crystal & space group & case & experiment & functional & remark & result \\
\hline
ε-indium monoselenide & - & - & - & PET-OMAD-S+D3(BJ) (machine-learned potential) & - & volume 27.3 Å³/atom \\
trigonal TaW$_3$Se$_4$Te$_4$ & P3m1 & - & - & r2SCAN+rVV10 & - & density of states within about 0.4 eV of the Fermi level 0.208 states/eV per atom \\
(10-10) wurtzite cadmium selenide surface & P6$_3$mc & 7.6-Å-thick slab & bulk CdSe (α, P63mc): band gap 1.74 eV (298 K) & PBE & - & calculated band gap 1.33 eV \\
Cr3Si-type triniobium aluminide & - & Mg$_{\mathrm{Al}}$, Mg doping level: 25% & - & SCAN & - & density of states within about 0.4 eV of the Fermi level 1.233 states/eV per atom \\
(010) orthorhombic Cd$_3$Se$_2$S surface & Cmc2$_1$ & 11.0-Å-thick slab & - & PBEsol & - & electron affinity 4.54 eV \\
tetragonal FeCoO$_2$ & P4/mmm & - & - & MACE-MPA-0 (machine-learned potential) & not the ground state & volume 10.6 Å³/atom \\
monoclinic InAlPBi & Cm & - & - & PBE & - & calculated band gap 0.00 eV \\
(110) cubic TaTi surface & Pm-3m & 6.9-Å-thick slab & - & PBE & - & surface energy 1.95 J/m2 \\